Simulation summary

| crystal | symmetry | method | remark | E_ads of H2O (RPBE) [eV] |
|---|---|---|---|---|
| NaPt2S3(0001) surface | R-3m | RPBE | relaxed again to a volume 10% larger than its try's | -0.54 |